[r²SCAN] Ca2Si9B36C (space group Cm, monoclinic): rms displacement at 298 K (Ca, a) = 0.076 Å, rms displacement at 298 K (Ca, b) = 0.077 Å, rms displacement at 298 K (Ca, c) = 0.073 Å, rms displacement at 298 K (Si, a) = 0.060 Å, rms displacement at 298 K (Si, b) = 0.062 Å, rms displacement at 298 K (Si, c) = 0.061 Å
[r²SCAN] Ti2Pd2GaBi (space group I-42d, tetragonal): rms displacement at 298 K (Bi, c) = 0.078 Å, rms displacement at 298 K (Bi, perpendicular to c) = 0.075 Å
[r2SCAN+rVV10] MgMnGa4Se8 (space group P-4, tetragonal): rms displacement at 298 K (Mg, c) = 0.130 Å, rms displacement at 298 K (Mg, perpendicular to c) = 0.114 Å, rms displacement at 298 K (Mn, c) = 0.130 Å, rms displacement at 298 K (Mn, perpendicular to c) = 0.114 Å, rms displacement at 298 K (Ga, c) = 0.105 Å, rms displacement at 298 K (Ga, perpendicular to c) = 0.109 Å
[r²SCAN] La3MnInS7 (space group P6_3, hexagonal): rms displacement at 298 K (La, c) = 0.106 Å, rms displacement at 298 K (La, perpendicular to c) = 0.093 Å, rms displacement at 298 K (Mn, c) = 0.106 Å, rms displacement at 298 K (Mn, perpendicular to c) = 0.108 Å, rms displacement at 298 K (In, c) = 0.085 Å, rms displacement at 298 K (In, perpendicular to c) = 0.112 Å
[r²SCAN] CoU2S5 (space group C2/c, monoclinic): rms displacement at 298 K (S, a) = 0.092 Å, rms displacement at 298 K (S, b) = 0.095 Å, rms displacement at 298 K (S, c) = 0.092 Å
[r2SCAN+rVV10] Na2TcBr6 (space group P2_1/c, monoclinic): rms displacement at 298 K (Na, a) = 0.192 Å, rms displacement at 298 K (Na, b) = 0.180 Å, rms displacement at 298 K (Na, c) = 0.233 Å, rms displacement at 298 K (Tc, a) = 0.130 Å, rms displacement at 298 K (Tc, b) = 0.121 Å, rms displacement at 298 K (Tc, c) = 0.122 Å
[r2SCAN+U] NiCo2F6 (space group P42/mnm): rms displacement at 298 K (Ni, c) = 0.070 Å, rms displacement at 298 K (Ni, perpendicular to c) = 0.079 Å, rms displacement at 298 K (Co, c) = 0.070 Å, rms displacement at 298 K (Co, perpendicular to c) = 0.082 Å, rms displacement at 298 K (F, c) = 0.087 Å, rms displacement at 298 K (F, perpendicular to c) = 0.111 Å
[r2SCAN+rVV10] Sc2GeTe4 (space group C2/m): rms displacement at 298 K (Te, a) = 0.106 Å, rms displacement at 298 K (Te, b) = 0.099 Å, rms displacement at 298 K (Te, c) = 0.101 Å
[r²SCAN] LiBeBO3 (space group P-1, triclinic): rms displacement at 298 K (B, a) = 0.066 Å, rms displacement at 298 K (B, b) = 0.065 Å, rms displacement at 298 K (B, c) = 0.081 Å, rms displacement at 298 K (O, a) = 0.072 Å, rms displacement at 298 K (O, b) = 0.071 Å, rms displacement at 298 K (O, c) = 0.102 Å
[r²SCAN] Rb3Sn2(SO4)2Cl3 (space group C2/m, monoclinic): rms displacement at 298 K (O, a) = 0.161 Å, rms displacement at 298 K (O, b) = 0.152 Å, rms displacement at 298 K (O, c) = 0.159 Å
[r²SCAN] Ba2CuIrO6 (space group I4/m): rms displacement at 298 K (Ba, c) = 0.089 Å, rms displacement at 298 K (Ba, perpendicular to c) = 0.077 Å, rms displacement at 298 K (Cu, c) = 0.108 Å, rms displacement at 298 K (Cu, perpendicular to c) = 0.066 Å, rms displacement at 298 K (Ir, c) = 0.063 Å, rms displacement at 298 K (Ir, perpendicular to c) = 0.056 Å
[r2SCAN+rVV10] Cu2MnAlTe4 (space group I-42m, tetragonal): rms displacement at 298 K (Cu, c) = 0.139 Å, rms displacement at 298 K (Cu, perpendicular to c) = 0.134 Å, rms displacement at 298 K (Mn, c) = 0.130 Å, rms displacement at 298 K (Mn, perpendicular to c) = 0.129 Å, rms displacement at 298 K (Al, c) = 0.119 Å, rms displacement at 298 K (Al, perpendicular to c) = 0.124 Å
[r²SCAN] NdBi2O4Br (space group P4/mmm): rms displacement at 298 K (Br, c) = 0.132 Å, rms displacement at 298 K (Br, perpendicular to c) = 0.127 Å
[r2SCAN+U] Mg2MnHfO6 (space group R3, rhombohedral): rms displacement at 298 K (Mg, c) = 0.074 Å, rms displacement at 298 K (Mg, perpendicular to c) = 0.067 Å, rms displacement at 298 K (Mn, c) = 0.052 Å, rms displacement at 298 K (Mn, perpendicular to c) = 0.050 Å, rms displacement at 298 K (Hf, c) = 0.055 Å, rms displacement at 298 K (Hf, perpendicular to c) = 0.055 Å
[r²SCAN] Pd2ZrO6 (space group P-31m, trigonal): rms displacement at 298 K (Pd, c) = 0.055 Å, rms displacement at 298 K (Pd, perpendicular to c) = 0.048 Å, rms displacement at 298 K (Zr, c) = 0.055 Å, rms displacement at 298 K (Zr, perpendicular to c) = 0.060 Å, rms displacement at 298 K (O, c) = 0.075 Å, rms displacement at 298 K (O, perpendicular to c) = 0.071 Å
[r²SCAN] ZrAl4C4 (space group P-3m1, trigonal): rms displacement at 298 K (Zr, c) = 0.055 Å, rms displacement at 298 K (Zr, perpendicular to c) = 0.053 Å, rms displacement at 298 K (Al, c) = 0.061 Å, rms displacement at 298 K (Al, perpendicular to c) = 0.064 Å, rms displacement at 298 K (C, c) = 0.062 Å, rms displacement at 298 K (C, perpendicular to c) = 0.061 Å
[r²SCAN] Y3Ag2Al7 (space group R-3m, rhombohedral): rms displacement at 298 K (Y, c) = 0.085 Å, rms displacement at 298 K (Y, perpendicular to c) = 0.075 Å, rms displacement at 298 K (Ag, c) = 0.075 Å, rms displacement at 298 K (Ag, perpendicular to c) = 0.099 Å, rms displacement at 298 K (Al, c) = 0.081 Å, rms displacement at 298 K (Al, perpendicular to c) = 0.082 Å
[r²SCAN] Rb2AgBrF8 (space group Immm): rms displacement at 298 K (Br, a) = 0.130 Å, rms displacement at 298 K (Br, b) = 0.130 Å, rms displacement at 298 K (Br, c) = 0.112 Å, rms displacement at 298 K (F, a) = 0.188 Å, rms displacement at 298 K (F, b) = 0.182 Å, rms displacement at 298 K (F, c) = 0.152 Å
[r2SCAN+rVV10] Cs2GeS4 (space group C2/m): rms displacement at 298 K (S, a) = 0.137 Å, rms displacement at 298 K (S, b) = 0.157 Å, rms displacement at 298 K (S, c) = 0.142 Å
[r²SCAN] La2ScTaO7 (space group Imma, orthorhombic): rms displacement at 298 K (Ta, a) = 0.056 Å, rms displacement at 298 K (Ta, b) = 0.063 Å, rms displacement at 298 K (Ta, c) = 0.057 Å, rms displacement at 298 K (O, a) = 0.081 Å, rms displacement at 298 K (O, b) = 0.080 Å, rms displacement at 298 K (O, c) = 0.080 Å
[r²SCAN] hexagonal diamond Si: rms displacement at 298 K (Si, c) = 0.075 Å, rms displacement at 298 K (Si, perpendicular to c) = 0.078 Å
[r2SCAN+U] Zn2NiSeO6 (space group C2/c, monoclinic): rms displacement at 298 K (Zn, a) = 0.080 Å, rms displacement at 298 K (Zn, b) = 0.081 Å, rms displacement at 298 K (Zn, c) = 0.078 Å, rms displacement at 298 K (Ni, a) = 0.077 Å, rms displacement at 298 K (Ni, b) = 0.064 Å, rms displacement at 298 K (Ni, c) = 0.061 Å
[r2SCAN+rVV10] Sr5Al2As6 (space group Pbam, orthorhombic): rms displacement at 298 K (Sr, a) = 0.095 Å, rms displacement at 298 K (Sr, b) = 0.099 Å, rms displacement at 298 K (Sr, c) = 0.099 Å, rms displacement at 298 K (Al, a) = 0.096 Å, rms displacement at 298 K (Al, b) = 0.099 Å, rms displacement at 298 K (Al, c) = 0.090 Å
[r²SCAN] AgSc(CO3)2 (space group C2/c, monoclinic): rms displacement at 298 K (C, a) = 0.088 Å, rms displacement at 298 K (C, b) = 0.096 Å, rms displacement at 298 K (C, c) = 0.089 Å, rms displacement at 298 K (O, a) = 0.114 Å, rms displacement at 298 K (O, b) = 0.137 Å, rms displacement at 298 K (O, c) = 0.111 Å
[r²SCAN] RbTmO2 (space group R-3m, rhombohedral): rms displacement at 298 K (Rb, c) = 0.099 Å, rms displacement at 298 K (Rb, perpendicular to c) = 0.103 Å, rms displacement at 298 K (Tm, c) = 0.072 Å, rms displacement at 298 K (Tm, perpendicular to c) = 0.060 Å, rms displacement at 298 K (O, c) = 0.081 Å, rms displacement at 298 K (O, perpendicular to c) = 0.076 Å
[r2SCAN+U] LaCrTeO6 (space group P-31c, trigonal): rms displacement at 298 K (La, c) = 0.064 Å, rms displacement at 298 K (La, perpendicular to c) = 0.083 Å, rms displacement at 298 K (Cr, c) = 0.073 Å, rms displacement at 298 K (Cr, perpendicular to c) = 0.060 Å, rms displacement at 298 K (Te, c) = 0.065 Å, rms displacement at 298 K (Te, perpendicular to c) = 0.056 Å
[r²SCAN] YBiO4 (space group C2/c, monoclinic): rms displacement at 298 K (Y, a) = 0.066 Å, rms displacement at 298 K (Y, b) = 0.067 Å, rms displacement at 298 K (Y, c) = 0.070 Å, rms displacement at 298 K (Bi, a) = 0.061 Å, rms displacement at 298 K (Bi, b) = 0.068 Å, rms displacement at 298 K (Bi, c) = 0.057 Å
[r2SCAN+rVV10] Ba2SiS4 (space group Pnma, orthorhombic): rms displacement at 298 K (S, a) = 0.118 Å, rms displacement at 298 K (S, b) = 0.129 Å, rms displacement at 298 K (S, c) = 0.142 Å
[r²SCAN] In3GaN4 (space group Cm): rms displacement at 298 K (In, a) = 0.071 Å, rms displacement at 298 K (In, b) = 0.070 Å, rms displacement at 298 K (In, c) = 0.070 Å, rms displacement at 298 K (Ga, a) = 0.066 Å, rms displacement at 298 K (Ga, b) = 0.069 Å, rms displacement at 298 K (Ga, c) = 0.066 Å
[r2SCAN+U] NiIn2SnO6 (space group R3, rhombohedral): rms displacement at 298 K (O, c) = 0.078 Å, rms displacement at 298 K (O, perpendicular to c) = 0.071 Å
[r²SCAN] monoclinic Mg2NiH4: rms displacement at 298 K (Mg, a) = 0.114 Å, rms displacement at 298 K (Mg, b) = 0.103 Å, rms displacement at 298 K (Mg, c) = 0.107 Å, rms displacement at 298 K (Ni, a) = 0.084 Å, rms displacement at 298 K (Ni, b) = 0.082 Å, rms displacement at 298 K (Ni, c) = 0.081 Å
[r²SCAN] yavapaiite-type BaGe(PO4)2: rms displacement at 298 K (Ba, a) = 0.099 Å, rms displacement at 298 K (Ba, b) = 0.102 Å, rms displacement at 298 K (Ba, c) = 0.077 Å, rms displacement at 298 K (Ge, a) = 0.063 Å, rms displacement at 298 K (Ge, b) = 0.058 Å, rms displacement at 298 K (Ge, c) = 0.068 Å